- tetragonal TaNbW₂ intermetallic (P4/mmm, No. 123), titanium-for-tantalum substitution, sublattice concentration 1/8: DFT-r2SCAN cell parameter a 3.221 Å, lattice constant c 6.457 Å, ⟨d⟩ from the doped site to its 8 NNs 2.792 Å, volume change per atom -0.313 %
- monoclinic gadolinium zinc oxide (Gd₂ZnO₄) (C2/m, No. 12), aluminum-for-zinc substitution, sublattice concentration 1/4: DFT-PBEsol cell parameter a 13.27 Å, lattice constant b 3.659 Å, lattice constant c 9.593 Å, ⟨d⟩ from the doped site to its 2 NNs 1.759 Å, volume change per atom 0.196 %
- trigonal In₃Ga₃N₄As₂ (P3m1, No. 156), cobalt-for-gallium substitution (site 2 of 3), sublattice concentration 1/9: DFT-r2SCAN cell parameter a 3.565 Å, lattice constant c 18.39 Å, ⟨d⟩ from the doped site to its 3 NNs 2.210 Å, volume change per atom -0.635 %
- monoclinic Ga₆PAs₄Sb (Cm, No. 8): DFT-r2SCAN cell parameter a 14.99 Å, lattice constant b 4.023 Å, lattice constant c 9.629 Å
- Cu4Zn8Sn (C2/m), Al substituting for Zn (14-fold site), 1 in 16: DFT-r2SCAN cell parameter a 9.938 Å, lattice constant b 8.687 Å, lattice constant c 5.024 Å, ⟨d⟩ from the doped site to its 14 NNs 2.837 Å, volume change per atom 0.457 %
- hcp Co (P63/mmc), Sb substituting for Co, 1 in 36: DFT-r2SCAN cell parameter a 2.490 Å, lattice constant c 4.052 Å, ⟨d⟩ from the doped site to its 12 NNs 2.581 Å, volume change per atom 2.801 %
- tetragonal TiRh₄Zn₂Al intermetallic (P4/mmm, No. 123): DFT-r2SCAN cell parameter a 4.232 Å, lattice constant c 6.030 Å
- rhombohedral vanadium tantalum niobium carbide (VTa₃NbC₅) (R3m, No. 160), molybdenum-for-tantalum substitution (site 3 of 3), doped with 11.1% molybdenum: DFT-r2SCAN cell parameter a 3.122 Å, lattice constant c 37.97 Å, ⟨d⟩ from the doped site to its 6 NNs 2.237 Å, volume change per atom -0.415 %